formula	symmetry	case	theory	density of states within about 0.2 eV of the Fermi level [states/eV per atom]
Cu2Sb2Se5	P-3m1	sheet, 2 layers	PBE+D3(BJ)	0.600